Simulation summary

We ran HSE03 on LiBaAs (lithium barium arsenide) [P63/mmc, hexagonal] and found that its theoretical lowest direct band-gap energy E_dir is 1.389 eV.

We ran r2SCAN meta-GGA on RbKAuAs (rubidium potassium gold arsenide) [P21/m, monoclinic] ((010) biaxial strain, ε = -2.25%) and found that its unit-cell edge length a is 6.092 Å, its unit-cell parameter b is 6.531 Å, its unit cell dimension c is 6.417 Å, its calculated density is 5.382 g/cc, its average nearest-neighbor distance is 2.932 Å and its shortest Rb–neighbor distance in the first coordination shell is 3.422 Å.

When La2Ag2ZnHgGa4 [C222] is calculated with PBEsol+D3(BJ) (remark: doubtful: it includes the strain energy of another functional's geometry), the energy relative to the composition-weighted average of LaAgZnGa2 and LaAgHgGa2 in their I-4m2 forms is -2.721 meV atom⁻¹.

When Nb4W [I4/m] (+1.5% biaxial strain in the (001) plane) is calculated with LDA+SOC, the N(E) within ~0.2 eV of E_F is 1.119 states/eV per atom.

We ran GGA-PBEsol on YZn5Sb [P4/mmm] and found that its elastic modulus C33 is 128.9 GPa, its elastic modulus C44 is 29.89 GPa, its isotropic Poisson ratio (VRH) is 0.296, its polycrystalline longitudinal elastic wave velocity v_l is 4.080 km s⁻¹, its transverse acoustic velocity v_T in polycrystalline form is 2.197 km s⁻¹ and its Debye temperature from elastic constants is 271.1 K.

We ran GGA-PBEsol on the Ta-W-Ru compound Ta3W2Ru [P3m1, trigonal] and found that its intrinsic resistivity at 300 K is 9.1 μΩ·cm.

When the Nb-Ni-Mg compound NbNi2Mg [P4/mmm, tetragonal] (in the NbNi2In lattice) is calculated with LDA (VWN), the N(E) within ~0.2 eV of E_F is 0.650 states/eV per atom and the mean carrier speed at the Fermi energy is 3.434 10⁵ m/s.

When Mg4Ga4P3N [I4mm, tetragonal] is calculated with r2SCAN meta-GGA, the formation energy is -0.38 eV per atom.